Calculated properties

1. InGaZnO4 (amorphous, bare surface), surface In atom (bonded to 4 O, and to I of the adsorbate; 1.1 Å below the adsorbate-free surface's top heavy atom) beside intact adsorbed SiH2I2, 0.86 nm⁻² coverage: r2SCAN+rVV10 (remark: one small patch, and a learned potential made the glass; at best metastable, as a reacted form is lower) distance from In to its nearest bonded O neighbour 1.98 Å, maximum In–O bond length 2.37 Å, distance from surface In to the bonded I atom of the adsorbate 3.16 Å
2. fluorinated bixbyite In2O3(111), with 10.1 F per nm², surface In atom (bonded to 3 O and 3 F; 1.9 Å below the surface's top heavy atom; one of 3 alike): r2SCAN+rVV10 (remark: one of several forms of this termination) distance from In to its nearest bonded O neighbour 2.06 Å, maximum In–O bond length 2.13 Å, distance from In to its nearest bonded F neighbour 2.16 Å, maximum In–F bond length 2.26 Å